DFT results

Compound  Case  Theory  Remark  Core-level Si 2p binding-energy shift (relative to the same atom without the defect) [eV]
Si(001) with an overlayer of SiO$_2$ (model 2)  Si atom (bonded to 1 H at 1.58 Å, 1 O at 1.63 Å and 2 Si at 2.34 to 2.37 Å; bonded to the added H; 2.4 Å into the Si from the interface) at interstitial H (charge +1; 1.9 Å into the Si from the interface) in a stack  HSE06 ΔSCF  atoms' shifts narrowly missed their lab check; one small model of the interface; the frozen core made Si's shifts 12% too large in test molecules  1.19